Calculations on an arsenic interstitial (As_i) in Dy2O3 [Ia-3, no. 206] (in the growth that favours it most, with chemical potentials relative to the elements of 0 eV for As) with r2SCAN with HSE06 band edges (remark: a lower state may be missing; the guest's 4f shell is frozen; not checked against measurements) yield an energy of formation for net charge +2 with the electron chemical potential at the VBM of -0.92 eV and an energy of formation for net charge +1 with the electron chemical potential at the VBM of 1.39 eV.

Calculations on interstitial C in galena (PbS) [Fm-3m] (with the pure elements as reservoirs) with HSE06 (remark: a lower state may be missing; not checked against measurements) yield an energy of formation for net charge -2 with the electron chemical potential at the VBM of 5.94 eV.

Calculations on a lead-for-hafnium substitution (Pb_Hf) in CdI2-type HfS2 (in the growth that favours it most, with chemical potentials relative to the elements of -1.27 eV for Pb and -5.1 eV for Hf) with r2SCAN+rVV10 with HSE06 band edges (remark: not checked against measurements) yield an energy of formation for net charge -1 with the electron chemical potential at the VBM of 2.73 eV, an energy of formation for net charge -2 with the electron chemical potential at the VBM of 3.64 eV and a defect formation energy with EF halfway between the VBM and CBM of 1.78 eV.

Calculations on Sn on Ta's site in B-Ta2O5 [C2/c] (with the pure elements as reservoirs) with HSE06 (remark: a hybrid suits this metal reservoir poorly; not checked against measurements) yield an energy of formation for net charge +1 with the electron chemical potential at the VBM of 6.38 eV.

With HSE06, we obtain for a tungsten interstitial (W_i) in ScAl7N8 [Cm, no. 8] (an ordered alloy, with the pure elements as reservoirs) (remark: a lower state may be missing; a hybrid suits this metal reservoir poorly; not checked against measurements) an energy of formation for net charge -2 with the electron chemical potential at the VBM of 19.35 eV.

With r2SCAN with HSE06 band edges, we obtain for a lead-for-gallium substitution (Pb_Ga) in GaAl7N8 [Cm, no. 8] (an ordered alloy, in the growth that favours it most, with chemical potentials relative to the elements of 0 eV for Pb and -0.27 eV for Ga) (remark: not checked against measurements) an energy of formation for net charge +1 with the electron chemical potential at the VBM of 1.64 eV, an energy of formation for net charge 0 with the electron chemical potential at the VBM of 5.06 eV, an energy of formation for net charge -1 with the electron chemical potential at the VBM of 8.80 eV, an energy of formation for net charge -2 with the electron chemical potential at the VBM of 14.64 eV and a defect formation energy with EF halfway between the VBM and CBM of 4.25 eV.

Calculations on an argon interstitial (Ar_i) in zircon-type HfSiO4 (with the pure elements as reservoirs) with HSE06 (remark: a lower state may be missing; the guest may have taken a host atom's site; not checked against measurements) yield an energy of formation for net charge +2 with the electron chemical potential at the VBM of 4.68 eV.

Calculations on a silver-for-gallium substitution (Ag_Ga) in luzonite Ga3AlAs4 (an ordered alloy, in the growth that favours it most, with chemical potentials relative to the elements of 0 eV for Ag and -0.9 eV for Ga) with r2SCAN with HSE06 band edges (remark: the defect may not keep this charge in a larger cell; not checked against measurements) yield an energy of formation for net charge +2 with the electron chemical potential at the VBM of 2.67 eV and an energy of formation for net charge +1 with the electron chemical potential at the VBM of 2.01 eV.